formula & system & theory & remark & energy of the Si_Rh–v_Rh pair above the most favourable Si configuration there [eV] \\
\hline
Si diffusion along the coincidence-site-lattice interface between Rh(111) and Ta-terminated WC-structured TaN(0001) & 16:13 coincidence cell, rotation angle 13.9°, TaN strained by 1.5% and 1.5% & DFT (PBEsol) & the same calculation in r2SCAN missed its lab check; an idealized interface; may depend on the cell's width; metastable, as the host can rebuild around the defect & 1.30 \\